Task: estimate the PBEsol on r²SCAN geometries result for Rh dissolved in niobium mononitride (NbN) (P-6m2) (element-rich limits at μi = μi(pure element) or where a vacancy formation energy reaches zero, other compounds neglected) (remark: the same calculation in r2SCAN missed its lab check).
Answer: equilibrium activation energy of diffusion by Nb vacancies, from its most stable site (Nb-rich) 5.88 eV and equilibrium activation energy of diffusion by Nb vacancies, from its most stable site (N-rich) 3.22 eV